MgGa₈ (space group I4/mmm) by r²SCAN => formation enthalpy 0.1 eV per atom
Cs2BiReO6 (space group C2/c) by r²SCAN => net magnetic moment μ 0.0 μB per atom
Ti₂SnO₆ (space group C2/c) by r²SCAN => V/N 11 Å³/atom
LiTlTe₂ (space group I4̄2d) by r2SCAN+rVV10 => V/N 34 Å³/atom
KBF4 (space group F-43m) by r²SCAN => high-frequency dielectric constant 1.71, wavenumber of the softest optical phonon -82 1/cm, maximum zone-center phonon frequency with LO-TO splitting 1155 1/cm
KHgScTe3 (space group Cmcm) by r²SCAN => formation enthalpy -1.0 eV per atom
Cs₂TiWN₄ (space group I4̄) by r²SCAN => formation enthalpy -1.0 eV per atom
GdIrH₂ (space group P6₃/mmc) by r²SCAN => calculated band gap 0.0 eV